Simulation summary

RaCaF4 [Cmc21] by r2SCAN, of the electrons alone, at long wavelengths => double refraction 0.022, refractive index (RI) 1.496